DFT results

When S at the [1-100](11-23) STGB in hcp Ru (tilt axis [1-100], boundary plane (11-23)) (1 solute atom per 0.83 nm²) is calculated with r2SCAN meta-GGA (remark: not checked against measurements; the host has moments that may be an artifact), the segregation energy to the free surface, referenced to a substitutional solute in bulk Ru, most favourable site on either fracture surface (negative favours segregation) is -5.07 eV.